{"compound": "alpha-GaN", "system": "Fe–Cd complex (Fe_Ga–Cd_Ga), in its lowest form at each charge", "method": "HSE06", "remark": "not checked against measurements", "trace of the relaxation volume tensor for q = -1, EF at the VBM [Å³]": 9.5, "charge-state -1 relaxation volume, Fermi level pinned to the conduction band edge [Å³]": 3.4, "dΔE_f/dε for (001) in-plane biaxial strain (positive in tension), q = -1, εF = 0 at the VBM [meV/%]": -170, "strain sensitivity of the defect formation energy under [100] uniaxial tensile stress, signed minimum over orientations (q = -1, Fermi level at VBM) [meV/%]": -58, "strain coefficient of the formation energy (tension positive) for uniaxial loading along [100] with free lateral relaxation, most positive over orientations, charge -1, Fermi level at EV [meV/%]": -56}
{"compound": "diamond-cubic Ge", "space_group": "Fd3̄m, No. 227", "system": "C–vacancy pair (V_Ge–C_Ge), in its lowest form at each charge", "method": "HSE06", "remark": "the spin is unsure", "relaxation volume in charge state 0 [Å³]": -31.6, "biaxial strain coefficient of the defect formation energy ((001) plane, tensile positive), lowest value over all orientations, charge state 0 [meV/%]": 158, "maximum dE_f/dε over defect orientations for biaxial tensile strain in the (001) plane, charge state 0 [meV/%]": 242, "strain derivative of the defect formation energy for uniaxial stress along [110] (tensile strain positive), charge state 0, minimum over defect orientations [meV/%]": 15, "highest slope of formation energy vs. tensile strain among defect orientations, uniaxial stress along [110], charge 0 [meV/%]": 222}
{"compound": "zinc blende GaAs", "space_group": "F4̄3m, No. 216", "system": "Pt interstitial, in its lowest form at each charge", "method": "r2SCAN", "relaxation volume in charge state 0 [Å³]": 17.5, "rate of change of formation energy with (001) in-plane biaxial tensile strain at charge 0 [meV/%]": -91, "strain derivative of the defect formation energy for uniaxial stress along [110] (tensile strain positive), charge state 0, minimum over defect orientations [meV/%]": -46, "highest slope of formation energy vs. tensile strain among defect orientations, uniaxial stress along [110], charge 0 [meV/%]": -43}
{"compound": "Ag", "space_group": "Fm3̄m, No. 225", "system": "N at a vacancy trap site, N next to 5 Ag", "method": "r2SCAN", "remark": "rough, from a coarse k-mesh", "Ω_rel [Å³]": 0.1}
{"compound": "monoclinic HfO₂", "system": "Zr–S complex (Zr_Hf–S_O), in its lowest form at each charge", "method": "r2SCAN", "remark": "not checked against measurements", "trace of the relaxation volume tensor for q = -1, EF at the VBM [Å³]": 7.4, "charge-state -1 relaxation volume, Fermi level pinned to the conduction band edge [Å³]": 6.5}
{"compound": "ZrSi₂", "space_group": "Cmcm, No. 63", "system": "C bound to the Si vacancy, the lowest of the inequivalent Si sites, C next to 2 Si", "method": "r2SCAN", "remark": "rough, from a coarse k-mesh", "Ω_rel [Å³]": -10.3}
{"compound": "zinc-blende CdTe", "space_group": "F-43m", "system": "vacancy of Cd next to a vacancy of Te, in its lowest form at each charge", "method": "DD-r²SCAN", "remark": "not checked against measurements", "relaxation volume in charge state 0 [Å³]": -3.3, "rate of change of formation energy with (001) in-plane biaxial tensile strain at charge 0 [meV/%]": 6, "strain derivative of the defect formation energy for uniaxial stress along [110] (tensile strain positive), charge state 0, minimum over defect orientations [meV/%]": -2, "highest slope of formation energy vs. tensile strain among defect orientations, uniaxial stress along [110], charge 0 [meV/%]": 7}
{"compound": "BN", "space_group": "F-43m", "system": "C on N's site next to Si on B's site, in its lowest form at each charge", "method": "r2SCAN", "remark": "not checked against measurements", "relaxation volume in charge state 0 [Å³]": 8.6, "rate of change of formation energy with (001) in-plane biaxial tensile strain at charge 0 [meV/%]": -329, "strain derivative of the defect formation energy for uniaxial stress along [110] (tensile strain positive), charge state 0, minimum over defect orientations [meV/%]": -168, "highest slope of formation energy vs. tensile strain among defect orientations, uniaxial stress along [110], charge 0 [meV/%]": -163}
{"compound": "HfZrO4", "space_group": "Pc", "system": "Sc on Hf's site next to Ta on Hf's site, an ordered alloy, in its lowest form at each charge", "method": "r2SCAN", "remark": "not checked against measurements", "relaxation volume in charge state 0 [Å³]": -2.9, "rate of change of formation energy with (001) in-plane biaxial tensile strain at charge 0 [meV/%]": 55, "formation energy change per unit tensile strain under [100] uniaxial stress, defect charge 0 [meV/%]": 12}
{"compound": "sinoite (Si₂N₂O)", "system": "C–B complex (C_N–B_Si), in its lowest form at each charge", "method": "r2SCAN", "remark": "the pair may not be bound; not checked against measurements", "trace of the relaxation volume tensor for q = -2, EF at the VBM [Å³]": 3.2, "charge-state -2 relaxation volume, Fermi level pinned to the conduction band edge [Å³]": -18.1, "dΔE_f/dε for (001) in-plane biaxial strain (positive in tension), q = -2, εF = 0 at the VBM [meV/%]": -41, "∂E_form/∂ε for [100] uniaxial loading with free lateral relaxation, tensile strain positive, charge -2, Fermi energy at the VBM [meV/%]": -24}
{"compound": "diamond cubic Si", "space_group": "Fd-3m", "system": "Zn on Si's site next to interstitial H, in its lowest form at each charge", "method": "DD-r²SCAN", "trace of the relaxation volume tensor for q = -1, EF at the VBM [Å³]": 9.2, "charge-state -1 relaxation volume, Fermi level pinned to the conduction band edge [Å³]": 12.0, "lowest (most negative or least positive) strain derivative of the formation energy among defect orientations, (001) biaxial tension, charge state -1, Fermi level at the valence band maximum [meV/%]": -78, "maximum dE_f/dε over defect orientations for biaxial tensile strain in the (001) plane, q = -1, EF at the VBM [meV/%]": -62, "strain sensitivity of the defect formation energy under [110] uniaxial tensile stress, signed minimum over orientations (q = -1, Fermi level at VBM) [meV/%]": -44, "strain coefficient of the formation energy (tension positive) for uniaxial loading along [110] with free lateral relaxation, most positive over orientations, charge -1, Fermi level at EV [meV/%]": -24}
{"compound": "TaN", "space_group": "P-62m", "system": "interstitial He, most stable site, He next to 4 Ta and 6 N", "method": "r2SCAN", "remark": "rough, from a coarse k-mesh", "Ω_rel [Å³]": 4.5}
{"compound": "zinc blende ZnTe", "system": "Cl atom occupying a Te lattice site, in its lowest form at each charge", "method": "DD-r²SCAN", "remark": "not checked against measurements", "trace of the relaxation volume tensor for q = +1, EF at the VBM [Å³]": 2.0, "charge-state +1 relaxation volume, Fermi level pinned to the conduction band edge [Å³]": 18.8, "dΔE_f/dε for (001) in-plane biaxial strain (positive in tension), q = +1, εF = 0 at the VBM [meV/%]": -6, "strain sensitivity of the defect formation energy under [110] uniaxial tensile stress, signed minimum over orientations (q = +1, Fermi level at VBM) [meV/%]": -12, "strain coefficient of the formation energy (tension positive) for uniaxial loading along [110] with free lateral relaxation, most positive over orientations, charge +1, Fermi level at EV [meV/%]": 6}
{"compound": "HfSiO₄", "space_group": "I4₁/amd, No. 141", "system": "Ti–Al complex (Ti_Hf–Al_Si), in its lowest form at each charge", "method": "DD-r²SCAN", "remark": "not checked against measurements", "trace of the relaxation volume tensor for q = -1, EF at the VBM [Å³]": -1.8, "charge-state -1 relaxation volume, Fermi level pinned to the conduction band edge [Å³]": -5.7, "dΔE_f/dε for (001) in-plane biaxial strain (positive in tension), q = -1, εF = 0 at the VBM [meV/%]": 137, "strain sensitivity of the defect formation energy under [100] uniaxial tensile stress, signed minimum over orientations (q = -1, Fermi level at VBM) [meV/%]": 62, "strain coefficient of the formation energy (tension positive) for uniaxial loading along [100] with free lateral relaxation, most positive over orientations, charge -1, Fermi level at EV [meV/%]": 68}
{"compound": "4H-SiC", "space_group": "P6₃mc, No. 186", "system": "Ti–Cl complex (Ti_Si–Cl_C), in its lowest form at each charge", "method": "HSE06", "remark": "the spin is unsure; not checked against measurements", "trace of the relaxation volume tensor for q = +1, EF at the VBM [Å³]": 16.5, "charge-state +1 relaxation volume, Fermi level pinned to the conduction band edge [Å³]": 16.9, "dΔE_f/dε for (001) in-plane biaxial strain (positive in tension), q = +1, εF = 0 at the VBM [meV/%]": -600, "strain sensitivity of the defect formation energy under [100] uniaxial tensile stress, signed minimum over orientations (q = +1, Fermi level at VBM) [meV/%]": -248, "strain coefficient of the formation energy (tension positive) for uniaxial loading along [100] with free lateral relaxation, most positive over orientations, charge +1, Fermi level at EV [meV/%]": -215}
{"compound": "zinc blende GaP", "space_group": "F4̄3m, No. 216", "system": "vacancy–Zn complex (V_P–Zn_Ga), in its lowest form at each charge", "method": "DD-r²SCAN", "remark": "not checked against measurements", "trace of the relaxation volume tensor for q = +2, EF at the VBM [Å³]": 16.9, "charge-state +2 relaxation volume, Fermi level pinned to the conduction band edge [Å³]": 11.2, "dΔE_f/dε for (001) in-plane biaxial strain (positive in tension), q = +2, εF = 0 at the VBM [meV/%]": -110, "strain sensitivity of the defect formation energy under [110] uniaxial tensile stress, signed minimum over orientations (q = +2, Fermi level at VBM) [meV/%]": -64, "strain coefficient of the formation energy (tension positive) for uniaxial loading along [110] with free lateral relaxation, most positive over orientations, charge +2, Fermi level at EV [meV/%]": -44}
{"compound": "α-Al₂O₃", "system": "Zr–C complex (Zr_Al–C_Al), in its lowest form at each charge", "method": "DD-r²SCAN", "remark": "not checked against measurements", "trace of the relaxation volume tensor for q = +2, EF at the VBM [Å³]": 13.4, "charge-state +2 relaxation volume, Fermi level pinned to the conduction band edge [Å³]": 29.5, "dΔE_f/dε for (001) in-plane biaxial strain (positive in tension), q = +2, εF = 0 at the VBM [meV/%]": -122, "∂E_form/∂ε for [100] uniaxial loading with free lateral relaxation, tensile strain positive, charge +2, Fermi energy at the VBM [meV/%]": -43}
{"compound": "alpha-quartz SiO₂", "system": "Ga–Ga complex (Ga_Si–Ga_Si), in its lowest form at each charge", "method": "HSE06", "remark": "not checked against measurements", "relaxation volume in charge state 0 [Å³]": 26.0, "rate of change of formation energy with (001) in-plane biaxial tensile strain at charge 0 [meV/%]": -143, "strain derivative of the defect formation energy for uniaxial stress along [100] (tensile strain positive), charge state 0, minimum over defect orientations [meV/%]": -93, "highest slope of formation energy vs. tensile strain among defect orientations, uniaxial stress along [100], charge 0 [meV/%]": -27}
{"compound": "Ta₄N₃", "space_group": "I4/mmm, No. 139", "system": "C interstitial, most stable site, C next to 6 Ta", "method": "r2SCAN", "remark": "rough, from a coarse k-mesh", "Ω_rel [Å³]": 3.7}
{"compound": "C", "space_group": "Fd-3m", "system": "Sn on C's site next to a vacancy of C, in its lowest form at each charge", "method": "DD-r²SCAN", "relaxation volume in charge state 0 [Å³]": 10.3, "rate of change of formation energy with (001) in-plane biaxial tensile strain at charge 0 [meV/%]": -541, "strain derivative of the defect formation energy for uniaxial stress along [110] (tensile strain positive), charge state 0, minimum over defect orientations [meV/%]": -411, "highest slope of formation energy vs. tensile strain among defect orientations, uniaxial stress along [110], charge 0 [meV/%]": -124}
{"compound": "beta-Si3N4", "space_group": "P63/m", "system": "Hf on Si's site next to a vacancy of N, in its lowest form at each charge", "method": "HSE06", "remark": "not checked against measurements", "trace of the relaxation volume tensor for q = +1, EF at the VBM [Å³]": 5.1, "charge-state +1 relaxation volume, Fermi level pinned to the conduction band edge [Å³]": 7.3, "dΔE_f/dε for (001) in-plane biaxial strain (positive in tension), q = +1, εF = 0 at the VBM [meV/%]": -115, "strain sensitivity of the defect formation energy under [100] uniaxial tensile stress, signed minimum over orientations (q = +1, Fermi level at VBM) [meV/%]": -110, "strain coefficient of the formation energy (tension positive) for uniaxial loading along [100] with free lateral relaxation, most positive over orientations, charge +1, Fermi level at EV [meV/%]": 39}
{"compound": "rutile GeO₂", "space_group": "P4₂/mnm, No. 136", "system": "N–N complex (N_O–N_O), in its lowest form at each charge", "method": "DD-r²SCAN", "remark": "not checked against measurements", "relaxation volume in charge state 0 [Å³]": 4.3}
{"compound": "wurtzite ZnO", "system": "Br interstitial, in the lowest form on its migration path", "method": "HSE06", "remark": "a rival form or path lies close; not checked against measurements", "trace of the relaxation volume tensor for q = -1, EF at the VBM [Å³]": 25.1, "charge-state -1 relaxation volume, Fermi level pinned to the conduction band edge [Å³]": 22.5}
{"compound": "MgO", "space_group": "Fm-3m", "system": "B on Mg's site next to Li on Mg's site, in its lowest form at each charge", "method": "DD-r²SCAN", "remark": "not checked against measurements", "trace of the relaxation volume tensor for q = +1, EF at the VBM [Å³]": 1.8, "charge-state +1 relaxation volume, Fermi level pinned to the conduction band edge [Å³]": 12.2}